rhombohedral Zn$_2$Cd$_3$Se$_2$Te$_3$ (R3m, no. 160) (under biaxial strain of +0.75% in the (0001) plane) was studied in HSE06 hybrid DFT, where its calculated direct gap E$_g$,dir equals 1.225 eV, its energy difference ΔE with respect to the unstrained lattice equals 0.921 meV atom⁻¹ and its avg. in-plane stress (+ = tension) equals 0.646 GPa.
Experimentally, unstrained GaN (2H, P63mc) has a band gap of 3.39 eV (300 K). Within BEEF-vdW, alpha-gallium(III) nitride (under biaxial strain of +1% in the (11$\bar{2}$0) plane) is found to have a calculated direct gap E$_g$,dir of 1.552 eV.
Within DFT (PBEsol), rhombohedral ZnCd$_4$S$_4$Se (R3m, no. 160) is found to have a harmonic mean of the directional hole effective masses of 0.268 m_0, a shear modulus (VRH average) of 19.17 GPa, an E$_{Hill}$ of 52.14 GPa, an elastic modulus C$_{11}$ of 92.60 GPa and an elastic modulus C$_{12}$ of 48.13 GPa.
Within DFT (PBEsol), CsRb2Ir3S6 (Cm) is found to have a lowest Γ-point phonon frequency excluding acoustic modes (imaginary reported as negative) of 73.21 1/cm.